Computed values

With r²SCAN+rVV10, we obtain for fluorinated monoclinic-phase HfO2(-111) in a rearranged configuration carrying F, with O atoms replaced at an areal density of 3.1 nm⁻², each by 2 F (surface unit cell of 1.31 nm²) (remark: a rebuilt layer, which a real surface needn't reach; from a provisional projection) an average ICOHP of intact back bonds to F and O before modification, for surface Hf that bonds to 1 added F of -4.11 eV and an average ICOHP per intact back bond to F or O on the modified surface, for surface Hf coordinated by 1 added F of -4.20 eV.

With r²SCAN+rVV10, we obtain for fluorinated rutile SnO2(110), with 4.7 terminal F and 4.7 bridging F per nm², after replacing 1.6 O per nm² by 2 F each (1.29 nm² cell) (remark: a rebuilt layer, which a real surface needn't reach; from a provisional projection; sensitive to the slab's thickness) a mean ICOHP of the intact back bonds to F, O before the modification (lifted surface Sn bonded to 2 F of the added atoms) of -4.30 eV and a mean ICOHP of the intact back bonds to F, O after the modification (lifted surface Sn bonded to 2 F of the added atoms) of -4.21 eV.